a CuInP2S6-type monolayer of CuLaP2Se6 (uniform polarization reversal at fixed lattice) was studied in PBEsol (remark: not checked against measurements), where its ferroelectric reversal barrier equals 116.15 meV per 10-atom cell.